Calculated properties

[EV93] HfZrRuCo (F-43m), (110) surface, 9.0 Å film: net magnetization = 0.09 μB/atom
[DFT (PBEsol)] ordered FeCo2Si1.5Ge0.5 (Pmm2, No. 25): net magnetization = 0.45 μB/atom
[hybrid DFT (HSE06)] HoOF (R-3m), (10-11) surface, 6.4 Å film: net magnetization = 1.33 μB/atom
[DFT (r2SCAN)] ordered Ba0.5Sr0.5LaCo2O5 (I4/mmm, No. 139) (remark: doubtful: the run may have ended in a false, metastable or unconverged electronic or spin state): net magnetization = 0.70 μB/atom
[DFT (PBEsol)] Ti6TaCo5(001) surface (Immm, No. 71), thickness t = 6.3 Å: net magnetization = 0.00 μB/atom
[DFT (PBEsol)] Co3NiCu3 (Imm2), (010) surface, 5.2 Å film: net magnetization = 0.83 μB/atom
[hybrid DFT (HSE06)] Zr3Co2Au (P4/mmm, No. 123): net magnetization = 0.44 μB/atom
[DFT (PBEsol)] CsTiTe2(001) surface (C2/c, No. 15), thickness t = 11.8 Å: net magnetization = 0.25 μB/atom
[DFT (r2SCAN)] Co2IrPtAl12 (Pm, No. 6): net magnetization = 0.18 μB/atom
[hybrid DFT (HSE06)] FeNb2TeS5 (Cm): net magnetization = 0.18 μB/atom
[r2SCAN+rVV10] Sr2CuCrO3S(100) surface (P4/nmm, No. 129), thickness t = 3.9 Å: net magnetization = 0.38 μB/atom
[DFT (LDA)] CeRh2Ge2(100) surface (I4/mmm, No. 139), thickness t = 4.1 Å (remark: doubtful): net magnetization = 0.07 μB/atom